{"formula": "Si(100) 2×1 with both atoms of every dimer bearing one Cl", "case": "etch step (*Si)SiCl3 + Cl(g) → *Si• + SiCl4(g) (Cl• breaking the last Si-Si back bond; once the site has reacted with 2 Cl2; Ge in place of one of the site's Si neighbours), surface unit cell of 1.18 nm²", "xc": "transition-state theory on HSE06-D3(BJ)//r2SCAN+rVV10 with a ωB97M-V cluster correction", "remark": "r2SCAN+rVV10 missed its lab check on barriers; a lower path may exist; includes the strain of a crowded layer; semilocal DFT tends to lower or remove radicals' barriers", "log10 of the rate constant of crossing the barrier in s⁻¹ (from the adsorbed state, 25 °C)": 0.8, "log10 of the rate constant of crossing the barrier in s⁻¹ (from the adsorbed state, 250 °C)": 5.8, "log10 of the rate constant of crossing the barrier in s⁻¹ (from the adsorbed state, 600 °C)": 8.5}